First-principles data

Compound, Space group, Method, Elastic shear modulus [GPa], Young's modulus [GPa], expt.
RuFe3Sr2Si4, P4/nmm, r²SCAN, 58, 133, -
CuLuO3, P6122, r2SCAN+U, 68.2, 180, -
Ca3AsN, Pm-3m, r2SCAN+rVV10, 58, 136, -
SnLaBa2Te2, P-3m1, r²SCAN, 16, 42, -
Bi2O2Se, I4/mmm, r²SCAN, 27, 74, Young's modulus = 59.9 GPa
antiperovskite RhMn3N, Pm-3m, r²SCAN, 93, 233, -
Na2TeI6, P-31m, r2SCAN+rVV10, 8, 20, -
Cu2KAs, I41/amd, r2SCAN+rVV10, 12, 32, -
GaIr3Mn4, Pmmm, r²SCAN, 84, 217, -
Co13O16, R-3m, r2SCAN+U, 78, 206, -
AlZnPd2Mn2, P4/mmm, r²SCAN, 50, 133, -
VCrO3, P1, r2SCAN+U, 94, 249, -
Pd7Mn3, C2/m, r²SCAN, 57, 153, -
TiMn3Te4, P-43m, r²SCAN, 10, 29, -
RbCoO2, C2/c, r2SCAN+U, 22, 56, -
Ir5Os12B17, P-6m2, r²SCAN, 170.4, 442, -